LaS(100)/TiAlN2(001) [rock salt (100)] interface
functional: r2SCAN+rVV10
interfacial work of separation: 1.27 J/m²
shortest nearest-neighbor distance across the interface: 2.81 Å
contact potential across the interface: 0.440 eV

ScS(100)/Na(100) interface
functional: r2SCAN+rVV10
interfacial work of separation: 0.462 J/m²
shortest nearest-neighbor distance across the interface: 2.80 Å
contact potential across the interface: 0.0290 eV

Rb2TeCl6(111)/V2O5(001) interface
functional: r2SCAN+rVV10
interfacial work of separation: 0.223 J/m²
shortest nearest-neighbor distance across the interface: 2.99 Å
interfacial dipole energy: -1.20 eV

Li2ZrF6(10-10)/GeF2(101) interface
functional: r2SCAN+rVV10
interfacial work of separation: 0.354 J/m²
shortest nearest-neighbor distance across the interface: 1.95 Å
interfacial dipole energy: 0.0724 eV

W(110) on BeAl2O4(100) (olivine structure)
functional: r2SCAN+rVV10
remark: this method failed a lab check: a work of adhesion's change between two substrates
interfacial work of separation: 1.87 J/m²
adhesion work (no more than twice the surface energy of the metal): 1.87 J/m²
contact angle (CA): 121 deg

Al(100)/ZnCl2(110) interface
functional: r2SCAN+rVV10
remark: this method failed a lab check: work of separation
interfacial work of separation: 0.386 J/m²

Ho(0001)/NiSi(111) interface
functional: r2SCAN+rVV10
interfacial work of separation: 3.96 J/m²
shortest nearest-neighbor distance across the interface: 2.56 Å
contact potential across the interface: -1.11 eV

Re(0001)/WC-terminated ζ-Fe2N-structured W2C(110) interface
functional: r2SCAN+rVV10
interfacial work of separation: 5.23 J/m²
adhesion work (no more than twice the surface energy of the metal): 5.23 J/m²
contact angle (CA): 50.9 deg
interlayer distance at the interface: 1.41 Å

P4/mmm FePt(001) on Pm-3m TiRe(100)
functional: r2SCAN+rVV10
interfacial work of separation: 5.07 J/m²
shortest nearest-neighbor distance across the interface: 2.37 Å
contact potential across the interface: -0.236 eV

Hf(0001)/CaO2H2(0001) interface
functional: r2SCAN+rVV10
remark: this method failed a lab check: work of separation
interfacial work of separation: 0.689 J/m²

Ge(110)/Gd2Ti2O7(110) interface
functional: r2SCAN+rVV10
interfacial work of separation: 0.808 J/m²
shortest nearest-neighbor distance across the interface: 1.90 Å
interfacial dipole energy: 1.34 eV

Im-3m Na(100) on Fm-3m KF(100)
functional: r2SCAN+rVV10
remark: this method failed a lab check: work of separation
interfacial work of separation: 0.180 J/m²

RbF(100)/TaBO4(110) interface
functional: r2SCAN+rVV10
interfacial work of separation: 0.566 J/m²
shortest nearest-neighbor distance across the interface: 1.97 Å
interfacial dipole energy: -3.08 eV

KF(100)/CuInS2(110) interface
functional: r2SCAN+rVV10
interfacial work of separation: 0.420 J/m²
shortest nearest-neighbor distance across the interface: 2.13 Å
interfacial dipole energy: -2.98 eV

CaF2(110)/LaFeO3(100) interface
functional: r2SCAN+rVV10
interfacial work of separation: 1.15 J/m²
shortest nearest-neighbor distance across the interface: 2.23 Å
interfacial dipole energy: -0.878 eV

NdPdBi(110)/ZnCN2(110) interface
functional: r2SCAN+rVV10
interfacial work of separation: 0.871 J/m²
shortest nearest-neighbor distance across the interface: 2.29 Å
interfacial dipole energy: -1.02 eV

Fm-3m Al(110) on F-43m SiGe(110), fit 2
functional: r2SCAN+rVV10
remark: this method failed a lab check: work of separation
interfacial work of separation: 1.71 J/m²

stack of two Bi monolayers
functional: r2SCAN+rVV10
work of adhesion: 0.383 J/m²
interlayer shear force constant per unit area: 39.3 GPa/nm
van der Waals gap (nucleus to nucleus): 2.66 Å

Fm-3m Cu(111) on Cmcm NbB(001)
functional: r2SCAN+rVV10
interfacial work of separation: 3.55 J/m²
shortest nearest-neighbor distance across the interface: 2.10 Å
contact potential across the interface: 1.48 eV

NaBr(110)/Ca2SnO4(010) interface
functional: r2SCAN+rVV10
interfacial work of separation: 1.03 J/m²
shortest nearest-neighbor distance across the interface: 2.23 Å
interfacial dipole energy: 0.697 eV

LaPt2(110)/CaF2(110) interface
functional: r2SCAN+rVV10
remark: this method failed a lab check: work of separation
interfacial work of separation: 0.938 J/m²

HoHg(110)/rhombohedral Al2O3(01-12) interface
functional: r2SCAN+rVV10
remark: this method failed a lab check: work of separation
interfacial work of separation: 1.41 J/m²

HoTl(110)/SrTa2O6(001) interface
functional: r2SCAN+rVV10
remark: this method failed a lab check: work of separation
interfacial work of separation: 1.53 J/m²

Fm-3m Cu(110) on Pmmn Cu3Sn(100)
functional: r2SCAN+rVV10
interfacial work of separation: 2.71 J/m²
shortest nearest-neighbor distance across the interface: 2.41 Å
contact potential across the interface: -0.157 eV